{"formula": "cubic AgF6K2Na", "sg": "No. 225", "xc": "SevenNet-0 (machine-learned potential)", "remark": "doubtful: the cell is unstable against strain in DFT", "v_L (polycrystal) [km/s]": 4.141, "polycrystalline transverse sound velocity [km/s]": 2.188, "Debye temperature from elastic wave velocities [K]": 287.2}
{"formula": "cubic methane (CH4)", "sg": "No. 217", "case": "0.5 GPa", "xc": "HSE06+BSE", "electron–hole binding energy of the lowest direct excitonic state [eV]": 1.814, "energy of the lowest optically active exciton [eV]": 7.778, "n_BSE(589 nm)": 1.555}
{"formula": "MgCd5Zn4Sn2", "sg": "I4/mmm", "xc": "PBEsol", "atomic volume [A^3/atom]": 20}
{"formula": "trigonal Al2GaP3", "sg": "No. 156", "case": "1.5 GPa", "xc": "r2SCAN", "remark": "without LO-TO splitting", "top zone-centre optical mode [cm^-1]": 461}
{"formula": "rhombohedral IrNi3Y2", "sg": "No. 166", "xc": "HSE06", "remark": "without LO-TO splitting", "top zone-centre optical mode [cm^-1]": 261}
{"formula": "orthorhombic Al6Ga3Hf2Zr", "sg": "No. 69", "case": "biaxially strained by +1.6% in the (001) plane", "xc": "MS-B86bl", "atomic volume [A^3/atom]": 18}
{"formula": "orthorhombic yttrium niobate (YNbO4)", "sg": "No. 36", "case": "in the unit cell of LaNbO4", "xc": "PBEsol", "remark": "without LO-TO splitting", "top zone-centre optical mode [cm^-1]": 831, "measured": "unstrained YNbO4 (M fergusonite (monoclinic), C2/c): highest zone-centre phonon 832 cm⁻¹ (Raman-active modes only, Raman spectroscopy)"}
{"formula": "PdPt5Cu2", "sg": "I4/mmm", "xc": "PBEsol", "bulk modulus B [GPa]": 250}
{"formula": "tetragonal Ag2Ca3Ga", "sg": "No. 123", "xc": "MACE-MPA-0 (machine-learned potential)", "remark": "without LO-TO splitting", "top zone-centre optical mode [cm^-1]": 159}
{"formula": "orthorhombic MgMnPt2", "sg": "No. 47", "case": "3 GPa", "xc": "PBEsol", "electronic density of states near the Fermi level (within about 0.4 eV) [states/eV per atom]": 0.398, "maximum phonon frequency at Γ (simulation cell) [cm^-1]": 320.1, "maximum spin magnetic moment on a single atom [Bohr magnetons]": 3.821}
{"formula": "trigonal K6O2Te", "sg": "No. 162", "xc": "SevenNet-l3i5 (machine-learned potential)", "bulk modulus B [GPa]": 24}
{"formula": "monoclinic Mg3S2Se2Te2Zn3", "sg": "No. 5", "xc": "optB88-vdW", "calculated band gap [eV]": 1.4}